Calculated properties

1. (2×4) mixed-dimer phase of the bare InP(001) surface, neutral Te atom on P's site, 2.77 nm² surface cell: r²SCAN+rVV10 (remark: this method missed its lab check) segregation energy from the seventh atomic layer to the top atomic layer (negative if favourable) -1.21 eV, segregation energy from the seventh atomic layer to the third atomic layer (negative if favourable) -0.62 eV, segregation energy from the seventh atomic layer to the fifth atomic layer (negative if favourable) -0.20 eV
2. wurtzite Al₀.₆₇Sc₀.₃₃N containing 2.08 at.% indium relative to total cations, zero external stress, random alloy modelled by one Al₃₁Sc₁₆InN₄₈ SQS: r2SCAN meta-GGA longitudinal sound velocity v_33^D 8.69 km/s
3. the gas-phase reaction Al(SiH3)Cl2 → AlCl2 + SiH3: ωB97M(2)//PBE0-D3(BJ) (remark: not checked against measurements) bond strength as the dissociation enthalpy at T = 298 K 293.6 kJ mol⁻¹
4. CCCCC* → CCC* + C2* on Al/Sc-terminated Al₃Sc(111): harmonic transition-state theory on optB88-vdW//rev-vdW-DF2 (remark: the same calculation in rev-vdW-DF2 missed its lab check on barriers; the surface itself rearranges) log10 k_f(200 °C) in s⁻¹ 1.3, log10 k_f(300 °C) in s⁻¹ 3.4, log10 k_f(400 °C) in s⁻¹ 4.8, common logarithm of the rate constant of the back reaction in s⁻¹ per site, at 300 °C and unit coverages 0.3
5. TaBr4 adsorbed on Al-terminated Al3Ta(110): rev-vdW-DF2 (remark: this method missed its lab check) energy of adsorption (negative = exothermic) -3.42 eV, formation energy E_f with respect to solid tantalum and gaseous HBr and H₂ -5.74 eV
6. Ge(110), with one H on each top Ge atom, etch step (*Ge)(*GeH)2GeH + HCl(g) → (*Ge)(*GeH)2GeCl + H2(g) (HCl replacing H), 1.36 nm² cell: rev-vdW-DF2//r²SCAN+rVV10 (remark: not checked against measurements; a state may be no true minimum) reaction energy ΔE_r (free reactants to adsorbed products, desorption excluded) -0.81 eV, desorption energy E_des of the volatile product 0.04 eV
7. Hf(NEtMe)4 adsorbed on bare Cu(111), associative (non-dissociative) adsorption at 0.67 nm⁻²: r²SCAN+rVV10 adsorbate net charge from Bader analysis 0.11 e, work function change upon adsorption -1.34 eV
8. O-deficient site (V_O) with added H close to the a-Al₂O₃/a-In₃GaZn₂O₈ interface, distance from interface 1 into the amorphous Al₂O₃: 0.4 Å: HISS (remark: one site in one model; a lower structure may be missing; the passivant doesn't stay bonded at the defect; includes a wider rearrangement of the stack; its depth differs with its charge; not checked against measurements) energy of reaction for passivation, atoms referenced to H₂ molecules, Fermi energy at midgap of a-In₃GaZn₂O₈ (negative = exothermic) -1.76 eV
9. Si in Fd-3m, Sn on Si's site at the extrinsic stacking fault on (111), charge 0: r²SCAN (VASP) (remark: not checked against measurements) E_seg at the site nearest the fault plane, negative for binding -0.012 eV, E_seg at the most stable site near the fault, negative for binding -0.055 eV, Δγ per 1% of sites (dilute random solution estimate) -0.8 mJ/m²
10. MoO₂Cl₂ adsorbed on the bare (111) facet of Pt, associative (non-dissociative) adsorption at 0.94 nm⁻²: r²SCAN+rVV10 (remark: the program warned about an electronic state; partly dissociated, with a bond stretched by over 18%) adsorbate net charge from Bader analysis -0.21 e, work function change upon adsorption 0.18 eV
11. Ru(0001) at a terrace loading of 1.0 F/nm², etch step *RuF4 + *F → RuF5(g) (the Ru is an adatom, and takes F from the terrace), 1.01 nm² surface cell: r²SCAN+rVV10 (remark: other bonds change too) r(Ru-F) at the TS, bond formed 2.33 Å, Ru–F separation at the saddle point (shortest of 3 bonds broken in the reaction) 2.01 Å, Ru–F separation at the saddle point (longest of 3 bonds broken in the reaction) 3.61 Å, lower bound on the imaginary-mode wavenumber of the transition state 168 cm⁻¹
12. T-phase (P42/nmc) Hf₀.₅Zr₀.₅O₂ (001) film with 2 layers of metal ions and vacuum on both sides, 2 H₂O adsorbed on each side of the slab per 26 Å² cell, Hf and Zr on alternating planes, indexed to a 3.6 × 3.6 × 5.2 Å bulk cell: r²SCAN on r²SCAN+rVV10 geometries (remark: not checked against measurements) relative energy of the parent bulk polymorph, referenced to bulk monoclinic P21/c 113.7 meV per cation
13. gas-phase reaction MoOBr4 + H2 → Mo(O)HBr3 + HBr: PBE0-D3(BJ) absolute value of the TS imaginary frequency 56 cm⁻¹, TS H-H distance (bond cleaved) 1.049 Å, length of the Mo-Br bond being cleaved at the first-order saddle point 2.948 Å, forming Br-H bond length in the transition state 1.587 Å, forming Mo-H bond length in the transition state 1.737 Å
14. clean W(110), tetrakis(tert-butoxo)hafnium adsorbed on a full inhibitor layer of butylphosphonic acid (bound by BuPO3H2 → PC4H10O3* + ½ H2; 5.4 per nm²), 1.48 nm² supercell: transition-state theory on r²SCAN+rVV10 (remark: not checked against measurements; with estimated vibrations) log10 of the rate coefficient for molecular desorption in s⁻¹ at 150 °C 11.8
15. O vacancy in a Ti₃AlC(001)/amorphous HfO₂/Ti₃AlC(001) stack, distance to the outermost electrode plane 6.1 Å, interface 1, in am-HfO₂, coordination 3 Hf, sheet density 7.2×10¹³ cm⁻²: LAK (remark: one site in one model) defect charge state q at the Fermi level of the electrode 0.00 e, defect-to-electrode electron transfer (Bader charge analysis) 0.05
16. hexafluoroacetylacetone (enol) adsorbed on 4H-SiC(0001), with one OH on each top Si atom, associative (non-dissociative) adsorption at 1.02 nm⁻²: ωB97M-V//r²SCAN+rVV10 (remark: not checked against measurements; an idealized termination) adsorption energy, defined as E(adsorbate/surface) − E(surface) − E(free adsorbate) -0.72 eV
17. gas-phase reaction Mo(NtBu)2(StBu)2 + H2 → Mo(NtBu)2H(StBu) + tBuSH: PBE0-D3(BJ) (remark: not checked against measurements) one-step barrier height in enthalpy at 298 K with respect to the free reactants 118.0 kJ mol⁻¹, S(TS) − ΣS(separated reactants) at 298 K and 1 bar, one step -116 J/(mol K)
18. the intrinsic stacking fault on (111) in a random diamond-cubic Ge0.75Sn0.25 alloy, without segregation: r2SCAN meta-GGA expansion perpendicular to the fault plane 0.03 Å
19. α-cristobalite SiO₂(101) with 4.9 single Si-OH groups per nm², reaction O-HfI3* + H2S → O-HfI2(SH)* + HI (co-reactant's ligand exchange; following O-H* + HfI4 → O-HfI3* + HI; the grafted Hf is bonded to one O and one OH of the surface), 1.63 nm² surface cell: r²SCAN+rVV10 QTAIM (Bader) charge of the reacting Hf atom at the transition state 2.36 e, QTAIM (Bader) charge of the reacting I atom at the transition state -0.55 e, QTAIM (Bader) charge of the reacting S atom at the transition state -0.30 e, QTAIM (Bader) charge of the reacting H atom at the transition state 0.19 e
20. NH₃ on the Si/Ti-terminated (0001) surface of Ti₅Si₃: RPBE//rev-vdW-DF2 (remark: the same calculation in rev-vdW-DF2 missed its lab check on binding energies; the program warned about an electronic state) harmonic Gibbs free energy of adsorption at 10 Pa and 200 °C 0.33 eV, harmonic Gibbs free energy of adsorption at 10 Pa and 300 °C 0.55 eV, harmonic Gibbs free energy of adsorption at 10 Pa and 400 °C 0.77 eV
21. gaseous VBr4, name: vanadium tetrabromide: B2GP-PLYP-D3(BJ)//ωB97X-D3(BJ) (remark: not checked against measurements) E(neutral) − E(anion) with both at the neutral equilibrium geometry 3.14 eV, electron affinity E(optimized neutral) − E(optimized anion) 3.57 eV, vertical electron detachment energy of the anion 3.82 eV
22. P substituting for one Pd atom at a depth of 3.9 Å in Pd(100): rev-vdW-DF2 height of the phosphorus atom over the uppermost atoms of the pristine surface -3.34 Å, distance of P from the ideal lattice position 0.55 Å, nearest-neighbor P–Pd distance 2.39 Å, partial charge on P from Bader analysis 0.20 e, maximum relaxation distance of any host atom 0.10 Å
23. Sc-substituted In₂O₃ (Ia-3, 6.25% of the In sublattice, dopant concentration 1.9×10²¹ cm⁻³), neutral dopant in a periodic supercell, site coordinated by 6 O, undoped r2SCAN lattice parameters, site symmetry 2, without SOC: LAK on r²SCAN geometries (remark: not checked against measurements; another form is close in energy, and other methods may prefer it) E_V(doped) − E_V(undoped) with the host cores aligned 0.002 eV, spectral weight retained by the valence band edge 92 %, Sc contribution to the valence band maximum 0.2 %, CBM shift upon doping, with host-core alignment 0.185 eV, unfolded spectral weight of the conduction band minimum 96 %, Sc contribution to the conduction band minimum 1.2 %
24. initially bare Mo(110), after adsorbing 3.6 Br per nm², reaction 1/2 Br2(g) → Br(surface), 0.84 nm² cell: rev-vdW-DF2//r²SCAN+rVV10 (remark: r2SCAN+rVV10 missed its lab check) mean reaction energy between zero coverage and this coverage -2.84 eV, ΔE_r averaged over the coverage interval starting at 1.2 nm⁻² and ending at this coverage -2.85 eV
25. sinoite (Si₂N₂O), aluminum–hydrogen complex (Al_Si–Hᵢ), charge -1, spin 1/2, about C1 symmetry, nucleus: N with 2 Si at 1.68 Å and 1 Al at 1.84 Å, 2.46 Å from the atom with the most spin: HSE06 hybrid DFT (remark: this charge is never the stable one) principal component of A(¹⁴N) with the smallest absolute value 6.15 MHz, ¹⁴N A-tensor eigenvalue of intermediate magnitude 6.17 MHz, A(¹⁴N) principal value (largest in magnitude) 14.2 MHz, core-polarization contribution to the ¹⁴N isotropic hyperfine coupling constant -2.37 MHz
26. the aqueous cleavage of the Si-N bond of Si(NH2)3-NHSiH3 (a cluster model of silicon nitride) by F⁻, 3 further explicit waters, etchant at 1 mol/L, associative path: LC-ωPBE-D3(BJ)/SMD//B3LYP-D4 (remark: this method missed its lab check) Gibbs free energy of the product complex relative to the separated reactants at 25 °C 16.5 kJ mol⁻¹
27. (0001)-oriented α-Al₂O₃ with a hydroxylated surface, 15.3 bridge-bonded OH per nm², reaction O-AlMe2* + H2O → O-AlMe(OH)* + CH4 (co-reactant's ligand exchange; following O-H* + AlMe3 → O-AlMe2* + CH4; the grafted Al is bonded to one O and one OH of the surface), 1.37 nm² surface cell: r²SCAN+rVV10 (remark: not checked against measurements) E_ads before reaction (negative = bound) -0.71 eV, E(separated products) − E(separated reactants) -1.63 eV, reaction energy for the lowest-energy site found, between separated reactants and separated products -1.84 eV, E(adsorbed products) − E(separated reactants), before desorption -1.79 eV, energy of desorption of the gaseous product 0.15 eV
28. α-PbO₂-type (TiO₂)_16 cell with 1 × Ca_Ti and 1 × V_O, lowest in energy of the arrangements tried, cell shape and volume relaxed: HSE06 on r²SCAN+rVV10 geometries (remark: the same calculation in r2SCAN+rVV10 missed its lab check; the rutile cell can't hold a distortion that may lower it; the α-PbO2-type cell is partly reconstructed; these methods wrongly put other TiO2 phases below rutile; the α-PbO2-type cell's phonons weren't tested) total-energy difference (this phase minus rutile) -24.1 meV per formula unit
29. NH adsorbed on Si-terminated tetragonal MoSi2(112): RPBE//rev-vdW-DF2 (remark: the same calculation in rev-vdW-DF2 missed its lab check) formation energy w.r.t. NH₃(g) + H₂(g) -0.12 eV
30. He–Li pair (neutral atoms, isolated), lowest state found, E(AB) − E(A) − E(B): scalar-relativistic MP2 (remark: not checked against measurements) potential energy of interaction with the atoms 0.25 Å apart 138.1 eV, potential energy of interaction with the atoms 0.3 Å apart 102.3 eV, potential energy of interaction with the atoms 0.35 Å apart 78.03 eV, potential energy of interaction with the atoms 0.4 Å apart 60.45 eV, potential energy of interaction with the atoms 0.45 Å apart 47.17 eV, potential energy of interaction with the atoms 0.5 Å apart 36.93 eV
31. initially bare NiSi(010), in the setting Pnma, whose b is the shortest axis, after adsorbing 14.2 Cl per nm², removal of one surface atom as SiCl4(g), 1.13 nm² cell: RPBE//r²SCAN+rVV10 (remark: not checked against measurements; a rebuilt layer, which a real surface needn't reach; an upper bound; the starting surface has a lower form) removal energy of the most easily removed site found, with surface species providing any ligands -0.56 eV
32. orthorhombic In₂CuCa in #63, r²SCAN meta-GGA geometry, axes labelled b, c, a from longest to shortest: DFT (PBEsol) G/A (ballistic) across (111) 0.422 ×10¹⁵ S/m²